DFT results

compound  symmetry  case  theory  remark  result
Cu1 In1 Nb1 Ni1  No. 216  -  r2SCAN meta-GGA  -  density ρ 9.219 g/cm3; average nearest-neighbor distance 2.682 angstrom; unit-cell edge length a 6.195 angstrom; avg. NN distance at the Nb site (8 neighbors) 2.682 angstrom
Mo3WO12  P1  +3% biaxial strain in the (001) plane  DFT (PBEsol)  without LO-TO splitting  ω_max(Γ) 1029 cm-1
Ca2 Cu3 Y1  No. 123  -  PET-MAD-S 1.6 (machine-learned potential)  -  mean atomic volume 21.6 A^3/atom
As2 Ba1 Mg2  No. 12  -  DFT (PBEsol)  -  G_VRH 34.95 GPa; aggregate Young's modulus Y (VRH) 84.72 GPa; Hill-averaged Poisson ratio 0.212; vL (polycrystal) 4.760 km s⁻¹; transverse elastic wave velocity in the polycrystal 2.877 km s⁻¹; Debye temperature ΘD from the average sound velocity 317.9 K
Al1 Ta2 Zn1  No. 38  -  DFT (PBEsol)  -  computed VBM–CBM gap 0.00 eV
ordered AlP₀.₇₅As₀.₂₅  No. 115  +1% biaxial strain in the (001) plane  r2SCAN meta-GGA  -  elastic strain energy 1.735 meV atom⁻¹; direction-averaged in-plane stress σip (positive for tension) 1.311 GPa
Cl2 F2 In1 K1  No. 123  -  PET-MAD-S 1.6 (machine-learned potential)  -  second-order elastic constant C44 3.88 GPa; Hill-averaged Poisson ratio 0.350
H6 Ir1 K1 Na1 Rb1  No. 216  -  HSE06 hybrid DFT  -  mean atomic volume 14.7 A^3/atom